| crystal | symmetry | system | method | remark | result |
|---|---|---|---|---|---|
| adsorbate-free W(110) against non-crystalline Si3N4 with 4.3 NH2 and 4.3 NH per square nanometre | - | initial uptake of bis(cyclopentadienyl)dimethylhafnium after the inhibitor 3-hexyne (100 Pa; a layer with a one-molecule gap in each cell wherever it stays), p_precursor = 10 Pa | transition-state theory on optB88-vdW//r2SCAN+rVV10 (no better than guessing on published processes) | r2SCAN+rVV10 missed its lab check on sticking probabilities; first steps on ideal surfaces, not a film's selectivity; one patch of a glass that a learned potential made; the limits are for a further step that takes 1 s or no time; the slab has a lower form; this approach missed its lab check on selectivity; uptake on W(110) is rough | lower bound on the base-10 logarithm of the uptake rate on W(110) relative to Si3N4 at 350 °C -19.4; log10(uptake rate on W(110) / uptake rate on Si3N4) at 350 °C, upper limit -18.3 |
| the gas-phase dissociation SiCl2Br2⁻ → SiClBr2 + Cl⁻ | - | - | ωB97M-V//ωB97X-D3(BJ) | not checked against measurements | reaction energy for dissociation at 0 K 2.10 eV |
| GaInO4Zn | P2/m | N interstitial (N_i), Ga and Zn ordered in rows, charge +1, spin 1, about Cs symmetry, nucleus: O with 1 N at 1.24 Å, 1 Ga at 2.11 Å and 1 In at 2.31 Å, 1.24 Å from the atom with the most spin | HSE06 hybrid DFT | this charge is never the stable one | PAW-sphere p spin population of the atom 0.440 electrons |
| 4H-CSi | - | Nb substitutional on C (Nb_C), 4H, C(k) site, q = +2, 1 unpaired electron, off-center Nb, phonon-carrier scattering neglected, directionally averaged | PBEsol (partly with r2SCAN force constants) + T-matrix and Boltzmann transport | the same calculation in r2SCAN missed its lab check on dopants that give free carriers; the defect's scattering is probably a little low; leaves out scattering by the defect's spin or reorientation; from a small supercell, whose images affect the defect strongly | defect concentration for a 10% reduction in lattice thermal conductivity at 300 K 1.1e+18 cm⁻³; defect concentration for a 50% reduction in lattice thermal conductivity at 300 K 2.3e+19 cm⁻³ |